Q: What does r2SCAN give for ordered Sc0.5Al0.5N (space group No. 8)?
A: The formation enthalpy is -1.75 eV per atom.

Q: What does PBE give for the WZ gallium(III) arsenide (10-10) surface (film thickness 3.5 Å)?
A: The average nearest-neighbour interatomic distance is 2.457 Å, the separation of the film's two opposite outermost atomic planes is 1.860 Å and the shortest interatomic distance d_min is 2.457 Å.

Q: What does PBE give for the B2 rhodium aluminide (110) surface (space group No. 221) (film thickness 17.0 Å)?
A: The surface formation energy is 1.76 J/m^2.

Task: estimate the PBE result for the germanium diselenide (110) surface (space group No. 122) (film thickness 8.5 Å).
Answer: EA 4.62 eV

Q: What does PBE give for RuBiO3 (space group No. 161) (remark: doubtful)?
A: The density of electronic states g(E) within roughly 0.4 eV on either side of the Fermi level is 0.630 states/eV per atom.

Task: estimate the HSE06@PBE result for the beta-germanium(IV) nitride (0001) surface (space group No. 176) (film thickness 6.2 Å).
Answer: EA 4.64 eV

Task: estimate the r2SCAN result for the (110) surface of Al2MnCu (space group P4/mmm) (5.9 Å film) (remark: doubtful: it includes the strain energy of another functional's geometry).
Answer: surface formation energy 1.48 J/m^2

Q: What does EAM (force field) give for the (100) surface of PtPd (space group C2/m) (18.2 Å film)?
A: The surface formation energy is 1.88 J/m^2.

Q: What does LDA+U give for a 2D form of TiZnO2Cl2 (space group No. 25) (3-layer) (remark: doubtful)?
A: The ionisation energy is 5.86 eV.

Q: What does LDA give for a 2D form of ordered GeSe0.75Te0.25 (remark: doubtful: the k-mesh, or the interpolation on it, may be too coarse)?
A: The ionisation energy is 4.44 eV.

Q: What does BLYP give for In2Cu3Pd3 (space group No. 25)?
A: The density of electronic states g(E) within roughly 0.4 eV on either side of the Fermi level is 0.325 states/eV per atom.

Task: estimate the PBEsol result for the (010) surface of Al3InN4 (space group Cm) (8.0 Å film).
Answer: EA 3.86 eV

Task: estimate the PBEsol result for a 2D form of ReVSe2S2.
Answer: calculated energy gap 1.22 eV

Task: estimate the PBE+D3 result for the (11-20) surface of CdZnNCl (space group R3m) (6.9 Å film).
Answer: EA 3.52 eV

Q: What does HSE06@PBE give for the ZnCd2S2Se (100) surface (space group No. 119) (film thickness 8.1 Å)?
A: The calculated energy gap is 2.44 eV.

Task: estimate the revTPSS result for PtCu4Al2 (space group R3m) (remark: doubtful: the cell isn't fully relaxed).
Answer: density of electronic states g(E) within roughly 0.4 eV on either side of the Fermi level 0.340 states/eV per atom